When CuPt-ordered In0.5Ga0.5Sb is calculated with PBE+D3(BJ), the E_form is -0.07 eV per atom.
We ran r2SCAN on a sheet of Ga2SeS (two layers, parallel, Se over Ga) (remark: doubtful) and found that its electron affinity χ is 4.09 eV.
When InGa2AlAs2P2 [Pm, no. 6] (1 + 1 superlattice) is calculated with PET-OMAD-S (machine-learned potential), the average volume per atom is 22.8 Å³/atom.
We ran GLLB-SC on MoWS3Se [P3m1, no. 156] (1 + 1 superlattice) and found that its directional harmonic mean hole mass ⟨1/m_h*⟩⁻¹ is 0.754 mₑ.
When WN [P63/mmc, no. 194] is calculated with r²SCAN+rVV10, the DOS within ~0.4 eV of E_F is 0.304 states/eV per atom.
We ran PET-OMAD-S (machine-learned potential) on ordered Hf2.5Ti2.5Nb [Pm, no. 6] (1 + 1 superlattice) (remark: doubtful: it relaxed to a cell whose proportions differ from the given one's by over 8%) and found that its Hill-averaged shear modulus G_H is 26.07 GPa and its VRH-averaged elastic modulus E is 72.20 GPa.
When a freestanding sheet of Al2GeI2 (two layers, parallel, I over Ge) is calculated with LDA (VWN), the DOS within ~0.2 eV of E_F is 0.219 states/eV per atom.
We ran PET-OMAD-S (machine-learned potential) on HgZnSeTe [Pmm2, no. 25] and found that its average volume per atom is 28.2 Å³/atom.
When SnPtS2SeTe [Pm, no. 6] (2 + 2 superlattice) is calculated with LAK, the computed E_g is 0.49 eV.
We ran BLYP on a freestanding sheet of InS (two layers, turned 180°, S over a hollow) and found that its electron affinity χ is 4.53 eV.
We ran PBE0 on Hf2GeSiO8 [Cmmm, no. 65] and found that its computed E_g is 4.12 eV.
When YAl2SiGe [P3m1, no. 156] (3 + 3 superlattice) is calculated with PBE, the DOS within ~0.4 eV of E_F is 0.291 states/eV per atom.